Computed values

Task: estimate the rev-vdW-DF2//r2SCAN+rVV10 result for the reaction H* + H* → H2(g) (recombinative desorption) at neighbouring atoms of two dimers in one row (Si-H and Si-H) on H-terminated Si(001)-(2×1) under +3.0% biaxial strain (2.51 nm² cell) (remark: r2SCAN+rVV10 missed its lab check on barriers).
Answer: activation energy 2.10 eV, activation energy of the reverse reaction starting from the adsorbed products -0.04 eV and overall reaction barrier, maximum energy rise from any state to a subsequent state, including product desorption 2.20 eV

Q: What does r2SCAN+rVV10 give for the reaction F* + aniline → NHPh* + HF on amorphous SiO2 with 4.1 F per nm² (1.45 nm² cell) (remark: this method missed its lab check on barriers; one patch of a glass that a learned potential made; the slab has a lower form)?
A: The activation energy Ea referenced to the adsorbed state is 1.42 eV and the transition-state energy relative to the separated reactants is 0.71 eV.